HfRh2Al5 (I4/mmm), (100) surface, 4.1 Å film
functional: r²SCAN
vacuum work function: 4.35 eV

(100) CuBaAs surface (I41md), slab thickness = 6.6 Å
functional: rev-vdW-DF2
vacuum work function: 3.37 eV

(010) Pd2ZrSi2 surface (Cmc21), slab thickness = 16.8 Å
functional: rev-vdW-DF2
vacuum work function: 4.52 eV

(100) Zn4LaMg2 surface (I4/mmm), slab thickness = 6.9 Å
functional: HISS+SOC
vacuum work function: 4.05 eV

FePd3Cu (Cmcm), (110) surface, 7.6 Å film
functional: MS-B86bl
vacuum work function: 4.38 eV

(100) RhLaMgSi2 surface (I-4m2), slab thickness = 4.1 Å
functional: HSE
vacuum work function: 2.93 eV

(010) Ga3Ni2Ca3 surface (C2/m), slab thickness = 6.1 Å
functional: HSE
vacuum work function: 3.46 eV

(100) Ru2Cr surface (Pnma), slab thickness = 10.3 Å
functional: DFT-LDA
vacuum work function: 4.48 eV

VSiSb (P4/nmm), (100) surface, 5.3 Å film
functional: MVS
vacuum work function: 4.50 eV

Ru3ZnSi2 (P4/mmm), (101) surface, 11.1 Å film
functional: MS-PBEl
vacuum work function: 4.31 eV

L10 NiFe (P4/mmm), (110) surface, 3.5 Å film
functional: r²SCAN+rVV10
vacuum work function: 4.63 eV

SnAsTe3 (R3m), sheet, 3 layers
functional: r²SCAN+rVV10
vacuum work function: 4.99 eV

(100) InAg2 surface (Pnma), slab thickness = 11.9 Å
functional: r²SCAN
vacuum work function: 4.30 eV

InPd4Sb3 (Imm2), (100) surface, 8.1 Å film
functional: GGA-PBEsol
vacuum work function: 4.61 eV

(100) Cd2SrGe2 surface (I4/mmm), slab thickness = 8.9 Å
functional: r²SCAN+SOC
vacuum work function: 3.39 eV

ThC, (001) surface slab, ~8 Å thick, outermost Th replaced by Zr
functional: r²SCAN
vacuum work function: 4.23 eV

(11-20) Pd4Sc2LaMg surface (R-3m), slab thickness = 11.4 Å
functional: HSE
vacuum work function: 3.54 eV

(100) TiSbTe surface (Immm), slab thickness = 11.1 Å
functional: r²SCAN
vacuum work function: 4.40 eV

GaAuNi2, (100) surface slab, approximately 9 Å thick, indexed in the unit cell of the ordered structure
functional: GGA-PBEsol
vacuum work function: 4.50 eV

(11-20) InAuZr surface (P63/mmc), slab thickness = 4.8 Å
functional: r²SCAN
vacuum work function: 4.34 eV

(010) TiZr2C2 surface (C2/m), slab thickness = 4.7 Å
functional: HSE12s
vacuum work function: 3.50 eV

Pt3GeBi5 (P31m), (10-10) surface, 22.7 Å film
functional: HSE
vacuum work function: 4.23 eV

(110) Mo2WNb surface (F-43m), slab thickness = 4.5 Å
functional: HSE
vacuum work function: 4.37 eV

TiMoCu (P4/nmm), (100) surface, 6.2 Å film
functional: r²SCAN+D3(BJ)
vacuum work function: 3.75 eV